Computed values

DFT (LDA) gives a 2D form of CrSeBr (Pmmn) (1-layer) a net magnetic moment of 1.0 μB/atom.
DFT-HSE06 predicts that a neutral Cd-on-Zn antisite in Cd3ZnSe2Te2 (Pmm2) (supercell of 32 atoms) has a mean outward shift of the defect site's first shell of neighbours of 0.140 Å and a largest shift of a host atom of 0.157 Å.
DFT-HSE06 gives Bi substituting for Ga in V2GaC (P63/mmc) (1 in 8) a density of states within about 0.4 eV of the Fermi level of 0.413 states/eV per atom.
DFT-HSE06 gives the (100) surface of In2Al3P5 (C2) (8.9 Å film) an ionization energy of 5.0 eV.